Task: estimate the r2SCAN+rVV10 result for CsPO2S (P-1).
Answer: elastic stiffness C45 -1.2 GPa, elastic stiffness C46 -0.5 GPa and elastic stiffness C56 0.6 GPa